DFT results

At the DD-PBE0 on HSE06 geometries level, Rh on Al's site in alpha-Al2O3 [R-3c] (charge -1, spin 1/2, about C1 symmetry) shows a total spin population on the Al atoms of 0.00 electrons, a total spin population on the O atoms of 0.22 electrons and a total spin population on the Rh atoms of 0.78 electrons. At the r2SCAN on HSE06 geometries level, a N vacancy defect adjacent to Be replacing Al ($\mathrm{v_{N}}$–$\mathrm{Be_{Al}}$) in aluminum nitride (-1 charge state, S = 1/2, symmetry close to Cs) shows a total spin population on the Al atoms of 0.71 electrons, a total spin population on the Be atoms of 0.00 electrons and a total spin population on the N atoms of 0.29 electrons.